Task: estimate the DFT-r2SCAN result for ErLuIn (P63/mmc).
Answer: bulk modulus 62 GPa

Task: estimate the DFT-r2SCAN result for the (100) surface of GdAl2 (Fd-3m).
Answer: surface energy 1.42 J m-2

Q: What does DFT-r2SCAN give for rhombohedral Mg3 O6 W1 (R3̄)?
A: The bulk modulus is 146 GPa.

Q: What does G0W0 from r2SCAN give for cubic Hf3 O8 Si1 (P4̄3m)?
A: The calculated G0W0 direct quasiparticle gap is 6.65 eV.

Task: estimate the r2SCAN's bands fitted to HSE06's (with spin-orbit coupling) result for monoclinic Rh1 S1 Sn1 (P2₁/c).
Answer: E_g used (HSE06+SOC) 0.54 eV

Task: estimate the r2SCAN+rVV10 result for monoclinic In1 Sb3 Se6 (P2₁/m).
Answer: shear modulus μ 17 GPa and Young's modulus 42 GPa

Task: estimate the r2SCAN+D4 result for Bi4SeS2 (R-3m).
Answer: ρ 7.89 g cm⁻³, E_hull (compound itself excluded from the hull) 42 meV/atom and electronic DOS g(E_F) 0.11 per eV per atom

Task: estimate the DFT-r2SCAN result for AuGaO2 (P63/mmc).
Answer: V/N 12.0 Å^3/atom

Task: estimate the AMSET (on r2SCAN's bands) result for cubic La2 O7 Sn2 (Fd3̄m).
Answer: electron mobility in the photodiode 85.1 cm²/(V s) and hole drift mobility in the photodiode 7.4 cm²/(V s)

Task: estimate the Boltzmann equation in r2SCAN+U result for orthorhombic Mg1 O5 V2 (Cmcm).
Answer: off-diagonal share of the phonon thermal conductivity at 300 K in an r2SCAN+U BTE calculation 6.81 % and r2SCAN+U BTE mode-averaged phonon linewidth normalized by frequency at 300 K 2.65 %

Q: What does DFT-r2SCAN give for Li4Ag4Cd3 (Immm)?
A: The total magnetic moment per atom is 0.00 μB per atom.

Q: What does r2SCAN+DMFT at 600 K with no U on the anions give for orthorhombic N2 Ti1 Zr2 (Immm) (double counting: following, bands: r2scan, kelvin: 600, wavelength: 633)?
A: The PM-phase bandgap E_g in the DMFT calculation of optical spectra is 0.0 eV, the reflectance at a wavelength of 633 nm from dynamical mean-field theory is 55 %, the DMFT absorption coefficient at 633 nm is 64.2 per μm, the conductivity spectral weight from 0 to 0.5 eV in DMFT, normalised to its band-theory value is 100 %, the DMFT solar absorptance of a flat metal surface is 43 % and the DMFT luminous transmittance of a 10 nm thick film is 26.2 %.

Q: What does r2SCAN with the coupling to phonons give for trigonal Ca1 N3 Ti2 (P3̄m1) (spin-orbit: if heavy)?
A: The γ (r2SCAN, with SOC correction if any) is 7.01 mJ/(mol K²).

Task: estimate the DFT-r2SCAN result for Ca2RuIrO6 (C2/m).
Answer: highest magnetic moment on any atom 1.04 Bohr magnetons, volume magnetization μ_0M 0.00 T, absolute spin polarisation at the Fermi level 0.00 % and magnetic energy difference ΔE = E_other − E_FM (lowest-energy other order) -96 meV per magnetic atom

Task: estimate the r2SCAN with the coupling to phonons result for hexagonal Rh1 Sn1 Th1 (P6̄2m).
Answer: electronic specific heat coefficient γ calculated with r2SCAN 1.93 mJ/(mol K²)

Q: What does r2SCAN+U give for CoSb2O6 (P-31m)?
A: The shear modulus μ is 66 GPa and the Young's modulus is 171 GPa.